{"compound": "In2GaTe2Se", "space_group": "P3m1", "system": "Si substituting for Ga, 1 in 4", "method": "DFT-r2SCAN", "energy of substitution [eV]": 1.09}
{"compound": "WSSe", "system": "neutral S-on-W antisite in a sheet, 36-atom cell", "method": "DFT-r2SCAN", "remark": "doubtful", "E_vac − E_CBM [eV]": 4.37}
{"compound": "(100)-oriented monoclinic IrCu5 surface", "space_group": "C2/m, No. 12", "system": "18.8-Å-thick slab", "method": "DFT-PBE", "DOS within ~0.2 eV of E_F [states/eV per atom]": 0.546}
{"compound": "hexagonal TaMoSe4", "space_group": "P-6m2, No. 187", "system": "Cl_Se (next to 3 Mo), 1/16 substitution", "method": "optB88-vdW", "remark": "doubtful: it includes the strain energy of another functional's geometry", "energy of substitution [eV]": 0.11}
{"compound": "trigonal Li3Cl2Br", "space_group": "P3m1, No. 156", "method": "DFT-PBE", "theoretical maximum gap around the Fermi energy [eV]": 5.034, "theoretical occupied-unoccupied gap [eV]": 5.034}
{"compound": "tetragonal ZnSe (zinc selenide)", "space_group": "P4/nmm, No. 129", "system": "sheet, 4-layer slab", "method": "PBE+D3(BJ)", "average nearest-neighbour interatomic distance [Å]": 2.518}
{"compound": "orthorhombic ordered Mg0.75Zn0.25O", "space_group": "Cmmm, No. 65", "system": "neutral Zn_Mg (site 2 of 2), relative to the pure elements, supercell of 32 atoms", "method": "MACE-MPA-0 (machine-learned potential)", "E_form [eV]": 2.83}
{"compound": "monoclinic Zn6S2Se3Te", "space_group": "Pm, No. 6", "system": "neutral V_Zn (site 1 of 6), relative to the pure elements, supercell of 24 atoms", "method": "PET-OMat-S (machine-learned potential)", "E_form [eV]": 2.60}